Simulation summary

## YScCuS2Te2O14 in P1
hybrid DFT (HSE06) results
remark: doubtful: it includes the strain energy of another functional's geometry
energy of mixing from Y2CuS2Te2O14 and Sc2CuS2Te2O14 in the P-1 structure: 25.87 meV/atom